According to r2SCAN+rVV10, warwickite MgGaO(BO₃) has a ρ_calc of 4.30 g cm⁻³, an energy above the lowest-energy combination of other phases of -4 meV atom⁻¹ and an atomization energy per atom of 5.85 eV/atom.